Compound & Space group & Case & Functional & Phonon frequency below which 50% of the heat is carried for a grain size of 100 nm [cm⁻¹] & Phonon frequency below which 90% of the heat is carried for a grain size of 100 nm [cm⁻¹] \\
\hline
Er2Cu(SO4)2(TeO3)2 & P-1 & at 300 K & r2SCAN meta-GGA & 53 & 275 \\
GaPt$_{2}$SbZr$_{2}$ & I$\bar{4}$2d, tetragonal & at 600 K & r2SCAN meta-GGA & 71 & 138 \\
germanium selenide (GeSe) & R$\bar{3}$m, rhombohedral & at 600 K & r2SCAN+rVV10 & 56 & 107 \\
TbTaO4 & P2/c & at 600 K & r2SCAN meta-GGA & 84 & 435 \\
magnesium hexafluorostannate (MgSnF$_{6}$) & R$\bar{3}$, rhombohedral & at 300 K & r2SCAN meta-GGA & 76 & 217 \\
GaMgS$_{4}$Y & Imma, orthorhombic & at 300 K & r2SCAN meta-GGA & 64 & 171 \\
Li3CeSb2 & P-3m1 & at 300 K & r2SCAN meta-GGA & 55 & 100 \\
Ag$_{2}$CdS$_{3}$SiTe & Cm, monoclinic & at 300 K & r2SCAN meta-GGA & 26 & 94 \\